- rhombohedral Ba-Sr-Pd-Ga compound BaSrPdGa (R3m), (11-20) surface, 8.9 Å thick film: rev-vdW-DF2 (remark: doubtful: it includes the strain energy of another functional's geometry) surface energy 0.60 J m-2
- rhombohedral Ga2Al3PAs4 (R3m), (11-20) surface, 8.0 Å thick film: PET-MAD-S 1.6 (machine-learned potential) surface energy 0.79 J m-2
- orthorhombic Sc-Ti compound ScTi3 (Pmmn), (001) surface, 5.2 Å thick film: GGA-PBEsol surface energy 1.70 J m-2
- Zr2N2Se (P63/mmc), (10-11) surface, 6.1 Å film: r2SCAN+rVV10 surface energy 1.76 J m-2
- Rb2NaP (P63/mmc), (10-10) surface, 9.1 Å film: HSE (remark: doubtful: it includes the strain energy of another functional's geometry) surface energy 0.31 J m-2
- trigonal In2Ga2PSb3 (P3m1), (11-20) surface, 8.7 Å thick film: r2SCAN+D3(BJ)-ATM surface energy 0.52 J m-2
- monoclinic CuInSTe (Cc), (010) surface, 4.1 Å thick film: HSE03 (remark: doubtful: it includes the strain energy of another functional's geometry) surface energy 0.28 J m-2
- orthorhombic Rb3TaSe2Po2 (Fmm2), (110) surface, 12.7 Å thick film: HSE surface energy 0.15 J m-2